Computed values

PET-OMAD-S (machine-learned potential) run on Sn8STe7 in Pmmm finished: Voigt–Reuss–Hill shear modulus = 22.17 GPa, E_Hill = 57.97 GPa
PW91 run on TlAlF₄ in #140, +1.5% biaxial strain in the (110) plane, other dimensions held finished: orientationally averaged effective hole mass (harmonic average) = 1.305 m_0
PBE+D3(BJ) run on LiZn2 in P6/mmm finished: lowest zone-centre optic mode frequency (negative when imaginary) = -53.74 cm^-1
PBEsol+D3(BJ) run on ordered Sn₀.₂₅Si₀.₂₅Ge₀.₅O₂ in #10, +2.25% shear strain between [001] and [010] (remark: doubtful: the differences between the cells may be largely numerical noise or rounding) finished: electron band mass = 0.24 m_0
DFT (PBEsol) run on Y₂PF₃ in #65, at 6 GPa (remark: doubtful: two programs disagree under PBEsol) finished: lowest zone-centre optic mode frequency (negative when imaginary) = -99.07 cm^-1
DFT (PBEsol) run on Na3AsSe4 in P-421c, +1.5% biaxial strain in the (001) plane finished: out-of-plane strain normal to (001) = -1.233 %
PET-OMat-S (machine-learned potential) run on Ni₂PAsS₂ in #4, -2% biaxial strain in the (001) plane finished: cell volume per atom = 14.5 Å^3/atom
r2SCAN meta-GGA run on B1 CsI, +1.5% biaxial strain in the (001) plane finished: lowest zone-centre optic mode frequency (negative when imaginary) = 55.08 cm^-1